Simulation summary

We ran HSE06 hybrid DFT on orthorhombic NbIrSe4 (#31) and found that its calculated VBM–CBM gap is 0.53 eV.

We ran r2SCAN+U on triclinic Mn3Fe5O12 (#1) and found that its calculated VBM–CBM gap is 0.94 eV.

We ran HSE06 hybrid DFT on Ba2TeO5 (C2/c) and found that its calculated VBM–CBM gap is 4.34 eV.

We ran HSE06 hybrid DFT on monoclinic KNpGeO5 (#15) and found that its calculated VBM–CBM gap is 3.30 eV.

When trigonal Mg2CoI6 (#162) is calculated with HSE06 hybrid DFT, the calculated VBM–CBM gap is 2.93 eV.

When hexagonal Sc4Ni2Al (#194) is calculated with r2SCAN meta-GGA, the calculated VBM–CBM gap is 0.00 eV.

We ran HSE06 hybrid DFT on post-aragonite BaCO3 and found that its calculated VBM–CBM gap is 6.47 eV.

When C5H11Cl2N3 (P21) is calculated with r2SCAN+rVV10, the calculated VBM–CBM gap is 4.76 eV.

When trigonal BiRuSbO6 (#163) is calculated with r2SCAN meta-GGA, the calculated VBM–CBM gap is 0.25 eV.

We ran HSE06 hybrid DFT on orthorhombic TlAgTeO3 (#45) and found that its calculated VBM–CBM gap is 3.28 eV.

We ran HSE06 hybrid DFT on triclinic C26H24Br2CoN4O8 (#2) and found that its calculated VBM–CBM gap is 3.43 eV.

In the lab, Nb2O5 (U3O8 type) shows a band gap of 3.3 eV. We ran HSE06 hybrid DFT on N-Nb2O5 and found that its calculated VBM–CBM gap is 3.04 eV.

When cubic Na3Mn4F12 (#204) is calculated with HSE06 hybrid DFT, the calculated VBM–CBM gap is 0.00 eV.

We ran r2SCAN meta-GGA on CaLa4Al2 (R-3m) and found that its calculated VBM–CBM gap is 0.00 eV.

When Ag3Rh(PO4)2 (C2/m) is calculated with r2SCAN meta-GGA, the calculated VBM–CBM gap is 1.58 eV.

When trigonal TlFeOsO6 (#149) is calculated with HSE06 hybrid DFT, the calculated VBM–CBM gap is 0.00 eV.

When rhombohedral Ca3MgBr8 (#166) is calculated with r2SCAN+rVV10, the calculated VBM–CBM gap is 4.54 eV.

When orthorhombic YAgF4 (#62) is calculated with HSE06 hybrid DFT, the calculated VBM–CBM gap is 4.39 eV.

We ran r2SCAN meta-GGA on monoclinic Ba(BrO3)2 (#15) and found that its calculated VBM–CBM gap is 4.88 eV.

When tetragonal LiCdInF6 (#102) is calculated with HSE06 hybrid DFT, the calculated VBM–CBM gap is 6.10 eV.

We ran r2SCAN meta-GGA on orthorhombic Na2YWO4(PO4) (#73) and found that its calculated VBM–CBM gap is 5.37 eV.

When monoclinic C11H18O3 (#4) is calculated with HSE06 hybrid DFT, the calculated VBM–CBM gap is 5.67 eV.

We ran r2SCAN meta-GGA on orthorhombic Ti3Rh2Cu (#65) and found that its calculated VBM–CBM gap is 0.00 eV.

When monoclinic SrCrN2 (#14) is calculated with HSE06 hybrid DFT, the calculated VBM–CBM gap is 1.21 eV.

We ran HSE06 hybrid DFT on orthorhombic Cs3Ca2H7 (#65) and found that its calculated VBM–CBM gap is 3.78 eV.

We ran HSE06 hybrid DFT on monoclinic U2Np3NbN6 (#12) and found that its calculated VBM–CBM gap is 0.00 eV.

When KLiNpBr5 (C2/c) is calculated with HSE06 hybrid DFT, the calculated VBM–CBM gap is 3.60 eV.

When CeYZn2As2O2 (P4mm) is calculated with HSE06 hybrid DFT, the calculated VBM–CBM gap is 1.58 eV.

We ran r2SCAN+rVV10 on monoclinic C14H20ClN (#4) and found that its calculated VBM–CBM gap is 4.34 eV.

When EuPO4 (P21/c) is calculated with HSE06 hybrid DFT, the calculated VBM–CBM gap is 2.89 eV.

When trigonal KGaPaBr6 (#163) is calculated with HSE06 hybrid DFT, the calculated VBM–CBM gap is 3.39 eV.

We ran r2SCAN meta-GGA on Fe2Ni (P-3m1) and found that its calculated VBM–CBM gap is 0.00 eV.